First-principles data

| formula | symmetry | case | theory | remark | result |
|---|---|---|---|---|---|
| a-In-Ga-O (cation ratio In:Ga = 2:1) | - | O atom (bonded to 2 In and 1 Ga; 3.00 Å from the defect) at an O vacancy holding two H (charge +2; as one H on metal and a hydroxyl; the missing O was bonded to 1 In and 2 Ga; nearest metals Ga at 2.0 Å, Ga at 2.1 Å, In at 2.4 Å, In at 3.0 Å and Ga at 3.7 Å) | HSE06 on r2SCAN geometries | such values missed their lab check; a learned potential made the glass | electric quadrupole coupling constant C_Q of the O-17 nucleus 4.50 MHz |
| reaction HCOOH* → HCO* + OH* on Rh(211) precovered with 1.7 acac per nm² | - | 1.78 nm² cell, acac: acetylacetonate | r2SCAN+rVV10//rev-vdW-DF2 | not checked against measurements; the slab's lower magnetic state isn't used | energy of reaction with all species adsorbed separately -0.70 eV |
| α-Al$_2$O$_3$ | R$\bar{3}$c | Zn$_{\mathrm{Al}}$–Y$_{\mathrm{Al}}$, charge +1, spin 1, about C1 symmetry, nucleus: Zn with 4 O at 1.87 to 2.05 Å, part of the defect, 2.51 Å from the atom with the most spin | HSE06 | the isotropic part lacks core polarization | isotropic hyperfine coupling constant of ⁶⁷Zn -11.6 MHz; ⁶⁷Zn anisotropic hyperfine constant b (A∥ = a + 2b) -0.80 MHz |
| Ga$_2$O$_3$ with an amorphous structure | - | Ga atom (bonded to 6 O; to 5 O without the defect; 2.52 Å from the defect) at interstitial H (charge -1; as a hydroxyl; nearest metals Ga at 2.3 Å, Ga at 2.5 Å, Ga at 2.7 Å, Ga at 2.8 Å and Ga at 3.0 Å) | HSE06 on r2SCAN geometries | such values missed their lab check; a learned potential made the glass; metals trap two of the electrons; includes a lasting rearrangement of the glass; the sign means little, as η is near 1 | ⁷¹Ga quadrupolar coupling constant C_Q 17.3 MHz |
| interstitial Au in amorphous HfSiO$_4$ | - | charge +1, mean over cells | r²SCAN | a learned potential made the glass | Bader charge on the gold (Au) atom at the migration transition state 0.54 e; total magnetisation at the diffusion saddle point 0.0 Bohr magnetons; NN distance of Au (migration transition state, TS) 2.19 Å; strain energy of the glass at the transition state of migration 0.59 eV |
| chd(ads) → cyclo[CH$_2$CHCHCHCHCH](ads) + H(ads) on F-precovered Mo(110) (10.7 F per nm²) | - | 1.12 nm² cell, chd: 1,3-cyclohexadiene | rev-vdW-DF2 | this method missed its lab check on clean surfaces' barriers; the layer rearranges into a higher form than its reference, and a lower one may exist; the layer has a lower arrangement that the search missed | forward activation barrier from the adsorbed reactant 0.24 eV |
| the aqueous oxidation of the Cd-Se bond of Cd(OH)(H2O)2-SeH (a cluster model of CdSe) by Br2 | - | 3 further explicit waters, etchant at 1 mol/L, multistep oxidation | r2SCAN-D4/SMD//B3LYP-D4 | this method missed its lab check; no saddle was found, so a constrained structure stands in for it; in ωB97M-V/SMD it lies below a neighboring minimum, so is no barrier from that side; includes the metal's uptake of water; the metal may hold too few waters | Gibbs free energy ΔG at 25 °C of the second transition state, in which the Br–Br bond breaks, referenced to infinitely separated reactants -52.3 kJ/mol |
| amorphous In-Ga-Zn-O (In:Ga:Zn = 2:3:1) | - | Ga atom (bonded to 4 O; 2.82 Å from the defect) at interstitial H (charge +1; as a hydroxyl; nearest metals Ga at 2.5 Å, In at 2.6 Å, Zn at 2.7 Å, In at 2.8 Å and Ga at 2.8 Å) | r²SCAN | such values missed their lab check; a learned potential made the glass; the sign means little, as η is near 1 | ⁷¹Ga quadrupolar coupling constant C_Q -21.5 MHz; EFG tensor asymmetry 0.96 |